First-principles data

With PBEsol ΔSCF on r2SCAN+rVV10 geometries, we obtain for a surface Mo atom (bonded to 10 Mo, and to C and Al of the adsorbate; 0.1 Å above the adsorbate-free surface's top heavy atom) beside the adsorbed product of the step AlMe2* → AlMe* + Me* (earlier: AlMe3 monomer dissociates at its bond to Me) on uncovered (110) face of molybdenum (adsorbed at an areal density of 0.89/nm²) (remark: its lab check passed, but had no case like this; the product may have lower forms) a Mo 3d5/2 core-level binding energy relative to E_F (calibrated against one experimental peak) of 227.81 eV and a molybdenum 3d5/2 core-electron binding energy shift (ΔCEBE) from the same level in the substrate of -0.09 eV.